Experimentally, SiO2 (amorphous) has a mean surface energy of 0.259 J/m² (296 K, surface enthalpy, dried precipitated silica gel, heat of solution calorimetry). A (100) slab of orthorhombic silicon dioxide (SiO2) in #33 (10.2-Å-thick slab) was studied in r2SCAN (remark: doubtful: it includes the strain energy of another functional's geometry), where its surface energy γ equals 2.19 J m⁻².
Within PET-OMAD-S (machine-learned potential), the (010) surface of Pd2GeSi in Pmc21 (6.3 Å film) is found to have a surface energy γ of 1.69 J m⁻².
A (10-10) slab of trigonal AgPd2AuSn2 in #164 (8.0-Å-thick slab) was studied in PBEsol (remark: doubtful: the cells may differ in a second way, such as a distortion that only some of them made, so their differences needn't come from the stated change), where its surface energy γ equals 0.78 J m⁻².
Within SevenNet-0 (machine-learned potential), a (010) slab of monoclinic GeSi2C2Sn in #8 (6.9-Å-thick slab) is found to have a surface energy γ of 0.84 J m⁻².
A (11-20) slab of hexagonal LaY in #187 (7.1-Å-thick slab) was studied in PBE (remark: doubtful: it includes the strain energy of another functional's geometry), where its surface energy γ equals 0.78 J m⁻².
In the lab, TiO2 (rutile, P42/mnm) shows a mean surface energy of 2.2 J/m² (surface enthalpy). Within PBE, a (110) slab of rutile titania (6.5-Å-thick slab) (remark: doubtful: it includes the strain energy of another functional's geometry) is found to have a surface energy γ of 0.25 J m⁻².
Within EAM (force field), a (110) slab of orthorhombic Al2Cu in #71 (4.5-Å-thick slab) is found to have a surface energy γ of 1.17 J m⁻².
Within PET-OMAD-S (machine-learned potential), a (100) slab of tetragonal YSc2InN4 in #119 (9.4-Å-thick slab) is found to have a surface energy γ of 1.02 J m⁻².